According to r²SCAN, cubic Sc₃GaN₄ in P4̄3m, cubic has a heat of formation of -1.47 eV atom⁻¹.